Within r²SCAN, a Ga atom (bonded to 5 O; 2.93 Å from the defect) at interstitial H (charge +1; as a hydroxyl; nearest metals Zn at 2.4 Å, Zn at 2.4 Å, In at 2.5 Å, Ga at 2.6 Å and Ga at 2.9 Å) in a-InGaZnO4 cooled at a rate of 3 × 10¹² K/s (remark: such values missed their lab check; a learned potential made the glass; includes a lasting rearrangement of the glass) is found to have a quadrupole coupling C_Q of ⁷¹Ga of 18.5 MHz and a field-gradient asymmetry η of 0.24.